First-principles data

InP in F-43m, recoiling In atom, bonded to 4 P, 144-atom cell at 0 K, kicked about 3° off [-1-1-1], 68° from pointing at a bonded neighbour, on a line that passes 2.2 Å from the P atom 4.4 Å ahead, one trajectory after a recoil of 10.9 eV / r2SCAN meta-GGA (remark: not checked against measurements; may be off, as a trajectory didn't conserve energy well) / potential energy over the perfect crystal's (at the trajectory's highest frame) 9.17 eV
Si2N2O, recoiling Si atom, sinoite structure, axes c < b < a, bonded to 3 N and 1 O, 200-atom cell at 0 K, kicked about 3° off [001], 12° from pointing at a bonded neighbour, on a line that passes 0.2 Å from the Si atom 4.8 Å ahead, one trajectory after a recoil of 22.6 eV / r²SCAN molecular dynamics / potential energy over the perfect crystal's (at 37 fs) 15.43 eV / potential energy over the perfect crystal's (at 56.86 fs) 15.84 eV / potential energy over the perfect crystal's (at 84.09 fs) 15.67 eV / potential energy over the perfect crystal's (at 122.68 fs) 13.79 eV / potential energy over the perfect crystal's (at 185.84 fs) 13.27 eV